Crystal	Symmetry	Case	Theory	Remark	Result
hydroxylated α-Al2O3(0001), with 15.3 bridging OH per nm²	-	ordered monolayer of the aminosilane C15H35NSi (O-H* + R-SiMe2(NMe2) → O-SiMe2R* + HNMe2, R = undecyl), 3.41 molecules per nm², 2 per cell	optB88-vdW on rev-vdW-DF2 geometries	this kind of calculation missed its lab check; such changes were mostly too negative	Φ_coated − Φ_uncoated (step in E_vac at zero band bending) 0.46 eV
amorphous indium gallium zinc oxide with an atomic ratio of In:Ga:Zn = 1:1:4	-	O atom (bonded to 4 Zn at 1.93 to 2.04 Å), pristine, quenched model 4	LAK on r2SCAN geometries	such values missed their lab check; a learned potential made the glass; the sign means little, as η is near 1	¹⁷O quadrupolar coupling constant C_Q -1.88 MHz
a-SiO2 (4.1 OH/nm²)	-	tricarbonyl(cycloheptatriene)molybdenum adsorbed on a full inhibitor layer of butylphosphonic acid (bound by BuPO3H2 + OH* → PC4H10O3* + H2O; 3.4 per nm²), less one molecule per cell,, in-plane cell area 1.45 nm², pressure of the gas 10 Pa	transition-state theory on rev-vdW-DF2//r2SCAN+rVV10	not checked against measurements; one patch of a glass that a learned potential made; the slab has a lower form; with estimated vibrations	base-10 logarithm of the equilibrium fractional coverage of the intact adsorbate at 250 °C, without reactions -9.3
ZrCp(NMe2)3 adsorbed on TiN(111), with a full layer of O in the places of the next N	-	coverage 0.68 per nm², intact	rev-vdW-DF2	not checked against measurements; an idealized termination; a bond of the surface opens	adsorption energy E_ads (negative = exothermic) -1.83 eV
hydrogenated amorphous silicon, with 10% H (modelled as H12Si108)	-	one CO molecule, at one cell's lowest site, centred 2.88 Å from the nearest atom of the undisturbed glass, closest contact C to Si 2.62 Å	r2SCAN+rVV10	not checked against measurements; a learned potential made the glass; for the intact gas, which may also react with the glass	insertion energy (from the gas phase, negative when bound) 0.22 eV; ZPE term in the dissolution energy 0.04 eV
neutral H atom interacting with a neutral Sn atom in vacuum	-	sign convention: + for a positive Sn end, state: lowest found	scalar-relativistic r2SCAN	-	dipole at 0.05 Å internuclear separation -0.02 D; dipole at 0.07 Å internuclear separation 0.03 D; dipole at 0.1 Å internuclear separation 0.06 D; dipole at 0.125 Å internuclear separation 0.07 D; dipole at 0.15 Å internuclear separation 0.06 D; dipole at 0.2 Å internuclear separation 0.07 D
a-Si3N4 with 4.3 NH2/nm² and 4.3 NH/nm²	-	H2O adsorbed on a full inhibitor layer of acetylacetone (enol) (bound by Hacac + NH2* → C5H7O2* + NH3; 3.4 per nm²), supercell area of 1.16 nm²	r2SCAN+rVV10	one patch of a glass that a learned potential made; the slab has a lower form	shortest H–O distance between the molecule and the surface (H in the molecule, O in the surface) 1.76 angstrom; Bader net charge of the adsorbate -0.03 e
hydroxylated m-HfO2(-111) surface (OH coverage: 2.3 nm⁻² terminal, 2.3 nm⁻² bridging)	-	band of the bend of OH bonded to two Hf (the lower in wavenumber of 2 such; one mode per cell) at the reacting site before the step O-H* + SiMe3Cl → O-SiMe3* + HCl, simulation cell of 1.3 nm²	rev-vdW-DF2	not checked against measurements	per-cell infrared absorption intensity for light polarized normal to the surface 29 km/mol
zinc blende Si0.5Ge0.5	-	Ge vacancy (V_Ge), an ordered alloy, charge -2, spin 1, about D2d symmetry, nucleus: Si with 3 Ge at 2.43 to 2.50 Å, with the most spin, mean of 4 alike	DD-PBE0 on HSE06 geometries	a lower, rearranged state exists; the state is in doubt; the isotropic part lacks core polarization	Si-29 contact hyperfine constant -205 MHz; anisotropic part b of the silicon-29 hyperfine interaction (where A∥ = a + 2b) -8.04 MHz
diamond cubic Si	-	S–B complex (S_Si–B_Si), charge 0, spin 1/2, about C3v symmetry, nucleus: Si with 1 S at 2.33 Å and 3 Si at 2.34 to 2.37 Å, 4.37 Å from the atom with the most spin, mean of 3 alike	DD-PBE0 on HSE06 geometries	probably depends on the cell's size; the isotropic part lacks core polarization	Si-29 contact hyperfine constant -4.77 MHz; anisotropic part b of the silicon-29 hyperfine interaction (where A∥ = a + 2b) -4.48 MHz
cubic diamond (C)	-	H–B complex (H_i–B_C), most favourable atomic arrangement for each defect charge	DFT-HSE06	-	lowest principal elastic dipole moment at charge 0 (positive sign: defect expands the lattice) 9.4 eV; middle principal value of the elastic dipole tensor Pij at q = 0 (positive = expands the crystal) 10.9 eV; largest eigenvalue of the defect force-dipole tensor at charge 0 (positive when the defect expands the lattice) 16.7 eV
gas-phase reaction SiH3(NCO) → SiH2 + HNCO	-	-	ωB97M-V//PBE0-D3(BJ)	not checked against measurements	one-step enthalpic barrier at 298 K 329.1 kJ mol⁻¹; ΔG^‡ for one step at 298 K, 1 bar 328 kJ mol⁻¹; ΔG^‡ for one step at 500 K, 1 bar 327 kJ mol⁻¹; ΔG^‡ for one step at 700 K, 1 bar 325 kJ mol⁻¹
amorphous InGaZnO4 with one added Al atom	-	EF at midgap	r2SCAN+rVV10 on r2SCAN geometries	not checked against measurements; a learned potential made the glass	preferred charge state 3 e
4H-SiC	P63mc	O on C's site, 4H polytype, hexagonal (h) C site, charge +2, no free-carrier scattering, 1e20 defects/cm³	PBEsol (partly with r2SCAN force constants) + T-matrix and Boltzmann transport	the same calculation in r2SCAN missed its lab check on dopants that give free carriers; the defect's scattering is probably a little low	κ_lat perpendicular to c at room temperature 257 W/(m·K); κL ∥ c at room temperature 219 W/(m·K)
gas-phase dissociation InH2(OiPr)⁺ → InH2⁺ + OiPr	-	-	ωB97M-V//ωB97X-D3(BJ)	not checked against measurements	dissociation energy D_0 1.49 eV
uncovered (0001) face of cobalt	-	surface Co atom (bonded to 9 Co, and to N of the adsorbate; 0.1 Å above the adsorbate-free surface's top heavy atom) beside intact adsorbed aniline, surface coverage 1.19 nm⁻²	r2SCAN+rVV10	-	d_min(Co–Co) 2.43 angstrom; maximum Co–Co bond length 2.55 angstrom; Co–N bond length to the adsorbate 2.14 angstrom
single Ta atom on freestanding 1T-PtSe2 monolayer with two Se vacancies at nearest sites on opposite faces	-	-	HSE06+rVV10 on r2SCAN+rVV10 geometries	the same calculation in r2SCAN+rVV10 missed its lab check; may not be converged	energy of the transition state for crossing the sheet, with the free atom as zero -7.32 eV
clean a-InGaZnO4 slab	-	F atom (in C5HF6O2; bonded to C; one of 6 alike) of reacted hexafluoroacetylacetone (enol) (split into C5HF6O2 (on In and Zn) and H (on O)), surface coverage 0.86 nm⁻²	r2SCAN on r2SCAN+rVV10 geometries	one small patch, and a learned potential made the glass; other products may be lower	Q_Bader of F (ground state) -0.65 e; final-state partial charge on F from Bader analysis, including the charge of the core hole 0.07 e; gain in QTAIM electron population of the adsorbate due to the core hole (exaggerates the charge transfer) 0.13; CLS_max − CLS_min for F 1s over like atoms (initial state) 0.38 eV
held-flat layered hexagonal Al0.83Sc0.17N with O on the anion sublattice (12.5% of sites) and compensating vacancies on the cation sublattice (4.17% of sites)	-	cell and ions relaxed to zero stress, single Al38Sc8N42O6 SQS cell	r2SCAN+rVV10	-	CN_eff(Al) 4.6; mean bond length around Al 1.947 angstrom; CN_eff(Sc) 4.9; mean bond length around Sc 2.089 angstrom; CN_eff(N) 4.5; mean bond length around N 1.970 angstrom
bare Ru(0001)	-	C atom (bonded to 2 H and 2 C; one of 2 alike) of intact adsorbed tricarbonyl(1,3-cyclohexadiene)ruthenium, coverage 0.99 per nm²	r2SCAN on r2SCAN+rVV10 geometries	at best metastable, as a reacted form is lower; a charge-transfer final state, so the main line may lie higher	final-state partial charge on C from Bader analysis, including the charge of the core hole -1.07 e; gain in QTAIM electron population of the adsorbate due to the core hole (exaggerates the charge transfer) 0.74
aqueous-phase silicon–nitrogen bond scission by H3PO4 in silicon oxynitride modeled as the Si(NHSiH3)(OSiH3)(OH)-NHSiH3 cluster	-	3 additional explicit water molecules, 1 M etchant, associative pathway, not the lowest path found	ωB97M-V/C-PCM//B3LYP-D4	this method missed its lab check; ωB97M-V's Si-N barriers are far below those from measured etch rates	largest free energy barrier at 25 °C measured from the reactants or any preceding minimum 53.8 kJ mol⁻¹
TaC	Fm-3m	dissolved Cu, rich limits set by the pure elements or spontaneous vacancies, ignoring other compounds	optB86b-vdW on r2SCAN geometries	the same calculation in r2SCAN missed its lab check	Ta-rich equilibrium activation enthalpy of diffusion via V_Ta, with its most stable site as the zero of energy 8.09 eV; equilibrium activation energy Q for diffusion via C vacancies in the Ta-rich limit, measured from its lowest-energy site 2.79 eV; equilibrium activation energy Q for diffusion via Ta vacancies in the C-rich limit, measured from its lowest-energy site 6.74 eV; C-rich equilibrium activation enthalpy of diffusion via V_C, with its most stable site as the zero of energy 3.83 eV
gas-phase reaction WOCl4(NHMe2) → WOCl4 + HNMe2	-	-	a collision-limit estimate on ωB97M(2)//PBE0-D3(BJ)	not checked against measurements	upper-limit estimate of log10(k∞ / s⁻¹) at T = 200 °C 6.6; upper-limit estimate of log10(k∞ / s⁻¹) at T = 300 °C 8.7; upper-limit estimate of log10(k∞ / s⁻¹) at T = 400 °C 10.1
wet-chemical step in which aqueous OH⁻ breaks the Si-Br bond on post-halogen-etch silicon (modeled as the cluster SiH2(SiH3)-Br)	-	3 more waters included explicitly, 1 mol dm⁻³ etchant, proceeds directly with no adduct	DLPNO-CCSD(T)/CBS//B3LYP-D4 plus ωB97M-V/SMD solvation	this method missed its lab check; the change with temperature is unreliable; rough, as its top isn't a saddle	decadic logarithm of the Eyring–Polanyi rate per bond in s⁻¹ at 80 °C with etchant at 1 mol dm⁻³ 6.5